DFT results

the gas-phase dissociation CuCp2 → CuCp + Cp
functional: r2SCAN-D4//ωB97X-D3(BJ)
remark: not checked against measurements
bond dissociation energy at 0 K: 2.45 eV

AlCl(AsH$_{3}$)(g) dissociating to AlCl(g) and AsH$_{3}$(g)
functional: ωB97M-V//ωB97X-D3(BJ)
remark: not checked against measurements
bond dissociation energy at 0 K: 0.07 eV

the gas-phase dissociation TaCl4(OSiH3) → TaCl3(OSiH3) + Cl
functional: ωB97M-V//ωB97X-D3(BJ)
remark: not checked against measurements
bond dissociation energy at 0 K: 3.78 eV

gas-phase NiCl$_{2}$(C$_{2}$H$_{4}$) fragmenting into NiCl(C$_{2}$H$_{4}$) and atomic chlorine
functional: PBE0-D3(BJ)//ωB97X-D3(BJ)
remark: not checked against measurements
bond dissociation energy at 0 K: 2.64 eV

gas-phase InFI fragmenting into InF and atomic iodine
functional: r2SCAN-D4//ωB97X-D3(BJ)
remark: not checked against measurements
bond dissociation energy at 0 K: 0.94 eV

gas-phase CHClI$_{2}$ fragmenting into CClI$_{2}$ and atomic hydrogen
functional: B2GP-PLYP-D3(BJ)//ωB97X-D3(BJ)
remark: not checked against measurements
bond dissociation energy at 0 K: 3.80 eV

gas-phase dissociation 1-C4H8 → CH2CHCH2CH2 + H, parent molecule: 1-butene
functional: B2GP-PLYP-D3(BJ)//ωB97X-D3(BJ)
remark: not checked against measurements
bond dissociation energy at 0 K: 4.20 eV

gas-phase dissociation SnCpMe3 → SnMe3 + Cp
functional: r2SCAN-D4//ωB97X-D3(BJ)
remark: not checked against measurements
bond dissociation energy at 0 K: 2.26 eV

gas-phase dissociation Mo(NtBu)Me2 → Mo(NtBu)Me + CH3
functional: B2GP-PLYP-D3(BJ)//ωB97X-D3(BJ)
remark: not checked against measurements
bond dissociation energy at 0 K: 2.67 eV

gas-phase dissociation Mo(NtBu)2(OH)2 → Mo(NtBu)2(OH) + OH
functional: PBE0-D3(BJ)//ωB97X-D3(BJ)
remark: not checked against measurements
bond dissociation energy at 0 K: 4.30 eV

gas-phase dissociation Hf(OMe)4(PH3) → Hf(OMe)4 + PH3
functional: B2GP-PLYP-D3(BJ)//ωB97X-D3(BJ)
remark: not checked against measurements
bond dissociation energy at 0 K: 0.17 eV

the gas-phase dissociation Hmmp → CH3OCH2C(CH3)2 + OH, parent molecule: 1-methoxy-2-methyl-2-propanol
functional: CCSD(T)//ωB97X-D3(BJ)
remark: not checked against measurements
bond dissociation energy at 0 K: 4.17 eV